{"compound": "Bi4MoWO12", "space_group": "Cm", "method": "PET-OMat-S+D3(BJ) (machine-learned potential)", "remark": "doubtful: the cell and its end members may not have kept one structure", "excess enthalpy over a mechanical mixture of C2/m Bi₂WO₆ and C2/m Bi₂MoO₆ [meV per atom]": -0.835}
{"compound": "CaRh₂GeP", "space_group": "I4mm", "system": "neutral P_Ge defect, simulation box of 25 atoms", "method": "OFR2", "DOS near EF (about ±0.4 eV) [states/eV per atom]": 0.523}